Computed values

At the DFT (PBEsol) level, yttrium tungsten nitride (YWN₃) (C2/c, no. 15) shows a volume of 14.7 Å³/atom.
According to DFT (r2SCAN), a neutral niobium-on-ruthenium antisite (NbRu) (13-fold site) in niobium ruthenium silicide (NbRu₃Si₂) (P4/mmm, no. 123) (24-atom cell) has a density of states within about 0.4 eV of the Fermi level of 0.454 states/eV per atom.
At the DFT (PBEsol) level, Zr₄Sn₂CN (P3̄m1, no. 164) (remark: without LO-TO splitting) shows a top optical phonon of 580 cm-1.
At the DFT (PBEsol) level, an antimony-for-silicon substitution (SbSi) in iridium silicide (Ir₂Si) (Pnma, no. 62) (1 in 8) shows a substitution energy of 2.72 eV.
At the hybrid DFT (HSE06) level, Fr₂HgF₂Cl₂ (100) (I4/mmm, no. 139) (9.9 Å film) shows an electron affinity of 2.47 eV.
At the DFT (PBEsol) level, a (100) film of MgHf₂Ni₂ intermetallic (about 7 Å thick (on the ordered crystal's own axes), with Sc for the outermost Hf) shows a work function of 3.59 eV.
At the PBEsol+DMFT level, a chlorine-for-selenium substitution (Cl_Se) in VSnS₃Se (Ima2, no. 46) (16.7% Cl) shows a largest lasting moment of a d shell in the paramagnet of 1.312 μB and a largest instantaneous moment of a d shell of 2.078 μB.
At the DFT (LDA) level, a gallium-for-arsenic substitution (GaAs) in ordered Sc₅Sb₁.₅As₁.₅ (P6̄2m, no. 189) (1 in 6) shows a density of states within about 0.4 eV of the Fermi level of 0.844 states/eV per atom.